[rVV10] As2Ge2Te5 in P-3m1, (10-10)-plane biaxial strain: -0.8%: volume = 28.7 Å³ per atom
[PET-MAD-S 1.6 (machine-learned potential)] ordered InAs0.8Sb0.2 in R3m, -0.75% [11-20] uniaxial strain: volume = 29.5 Å³ per atom